{"compound": "Hf2ZrTaS8", "space_group": "P3m1", "system": "at 8 GPa", "method": "r²SCAN+D3(BJ)", "a-axis lattice constant [Å]": 3.470, "c [Å]": 21.66, "mass density [g/cm³]": 6.510, "mean nearest-neighbour (NN) spacing [Å]": 2.486, "⟨dNN⟩ (Ta site, 6-fold coordination) [Å]": 2.469}
{"compound": "monoclinic Nb2PtTa8", "space_group": "C2/m, no. 12", "method": "PET-OMat-S (machine-learned potential)", "frequency of the lowest Γ-point optical mode (negative values denote imaginary frequencies) [cm-1]": 80.26}
{"compound": "Co3Ru", "space_group": "P-6m2", "method": "mBEEF", "remark": "doubtful: it includes the strain energy of another functional's geometry", "E_form [eV atom⁻¹]": 0.14}
{"compound": "tetragonal Hg2Mg2Se5Zn", "space_group": "I-4m2, no. 119", "method": "PBEsol", "theoretical energy gap [eV]": 0.41}
{"compound": "monoclinic O4SiSn", "space_group": "Cc, no. 9", "system": "shear strain of +1.5% between the [001] and [010] directions", "method": "PBEsol", "elastic strain energy [meV/atom]": 0.068, "shear stress component [GPa]": 0.105}
{"compound": "cubic Al2Pd", "space_group": "Fm-3m, no. 225", "system": "external pressure of 4 GPa", "method": "PBEsol", "DOS within ~0.2 eV of EF [states/eV per atom]": 0.377, "⟨vF⟩ [10⁵ m/s]": 10.68}
{"compound": "LaRuMnSi2", "space_group": "F222", "method": "PBEsol", "DOS within ~0.4 eV of EF [states/eV per atom]": 0.718, "spin polarisation in the vicinity of the Fermi level [%]": -30.51, "maximum local spin moment [Bohr magnetons]": 2.066, "ΔE relative to the I-4m2 configuration [meV/atom]": 19.75}
{"compound": "hexagonal MgSeSnTe", "space_group": "P6_3mc, no. 186", "method": "r²SCAN+rVV10", "hole eff. mass (directional harmonic avg.) [mₑ]": 0.459}